DFT results

When KFe2I8 (C2/m) is calculated with HSE06, the calculated minimum direct band gap is 1.30 eV and the calculated band gap including spin-orbit coupling is 1.10 eV. When Cs2CaZnAs2 (Ibam, no. 72) is calculated with HSE06, the calculated minimum direct band gap is 1.93 eV and the calculated band gap including spin-orbit coupling is 1.61 eV. We ran HSE06 on Rb2Li14Pd3O14 (Immm, no. 71) and found that its calculated minimum direct band gap is 2.95 eV and its calculated band gap including spin-orbit coupling is 2.84 eV. When Bi2O(PO4) (C2/c, no. 15) is calculated with HSE06, the calculated minimum direct band gap is 2.39 eV, the calculated band gap including spin-orbit coupling is 2.13 eV and the calculated direct gap Eg,dir with spin-orbit coupling included is 2.16 eV. When KB5O7(OH)2 (P21/c, no. 14) is calculated with HSE06, the calculated minimum direct band gap is 7.77 eV and the calculated band gap including spin-orbit coupling is 7.68 eV. We ran HSE06 on Ba3O2(PO4) (Cm, no. 8) and found that its calculated minimum direct band gap is 2.41 eV. We ran HSE06 on K2URuO6 (Fm-3m, no. 225) and found that its calculated minimum direct band gap is 1.33 eV. We ran HSE06 on CsGdZnO3 (Cmcm, no. 63) and found that its calculated minimum direct band gap is 4.52 eV. We ran r2SCAN+rVV10 on Rb2LuScS4 (P-3m1, no. 164) and found that its calculated minimum direct band gap is 2.83 eV. We ran HSE06 on LiAlCr4Te8 (F-43m) and found that its calculated minimum direct band gap is 0.72 eV. When RaHfTeO6 (P-31c, no. 163) is calculated with HSE06, the calculated minimum direct band gap is 4.44 eV, the calculated band gap including spin-orbit coupling is 4.37 eV and the calculated direct gap Eg,dir with spin-orbit coupling included is 4.37 eV. When Cs2TaI4Br2 (C2/m, no. 12) is calculated with HSE06, the calculated minimum direct band gap is 1.34 eV.